DFT results

Pt₄Pd₅Mg₄ (I4/m, No. 87) was studied in r²SCAN, where its Pd 4d orbital occupancy per atom equals 9.5, its occupied Pd 4d band center relative to the Fermi level equals -2.67 eV, its Pt 5d orbital occupancy per atom equals 9.2 and its occupied Pt 5d band center relative to the Fermi level equals -2.84 eV.
SnInNaCl₄ (P2₁/m, No. 11) was studied in r2SCAN+rVV10, where its Cl 3p orbital occupancy per atom equals 5.5 and its barycentre of the filled part of the Cl 3p band referenced to the valence band edge Ev equals -2.75 eV.
Within r²SCAN, ordered Nb₃In₀.₅Ga₀.₅ (R3̄, No. 148) is found to have a Ga 4s orbital occupancy per atom of 1.1, an occupied Ga 4s band center relative to the Fermi level of -6.96 eV, a Ga 4p orbital occupancy per atom of 2.3 and an occupied Ga 4p band center relative to the Fermi level of -2.65 eV.
Within r²SCAN, AlGa₄Au₃Sr₂ (P4̄m2, No. 115) is found to have an Al 3p orbital occupancy per atom of 2.3 and an occupied Al 3p band center relative to the Fermi level of -3.49 eV.
Within r2SCAN+rVV10, Ag4Br5F2 (C2/m) is found to have an Ag 4d orbital occupancy per atom of 9.7, an occupied Ag 4d band center relative to the Fermi level of -2.94 eV, a Br 4p orbital occupancy per atom of 5.3, an occupied Br 4p band center relative to the Fermi level of -2.66 eV, a F 2p orbital occupancy per atom of 5.7 and an occupied F 2p band center relative to the Fermi level of -3.57 eV.
MgBa₄Ge₂N₆ (Fddd, No. 70) was studied in r²SCAN, where its Ba 5p orbital occupancy per atom equals 5.9, its barycentre of the filled part of the Ba 5p band referenced to the valence band edge Ev equals -12.15 eV, its Ge 4s orbital occupancy per atom equals 1.0, its barycentre of the filled part of the Ge 4s band referenced to the valence band edge Ev equals -10.08 eV, its Ge 4p orbital occupancy per atom equals 1.3 and its barycentre of the filled part of the Ge 4p band referenced to the valence band edge Ev equals -3.30 eV.
Ba4Pd (I4/mmm) was studied in r2SCAN+rVV10, where its Ba 5p orbital occupancy per atom equals 6.0, its occupied Ba 5p band center relative to the Fermi level equals -14.47 eV, its Pd 4d orbital occupancy per atom equals 9.7 and its occupied Pd 4d band center relative to the Fermi level equals -3.04 eV.
YSeF (Cmcm) was studied in r²SCAN, where its Y 4d orbital occupancy per atom equals 1.4, its barycentre of the filled part of the Y 4d band referenced to the valence band edge Ev equals -3.56 eV, its Se 4p orbital occupancy per atom equals 4.8, its barycentre of the filled part of the Se 4p band referenced to the valence band edge Ev equals -1.49 eV, its F 2p orbital occupancy per atom equals 5.6 and its barycentre of the filled part of the F 2p band referenced to the valence band edge Ev equals -5.87 eV.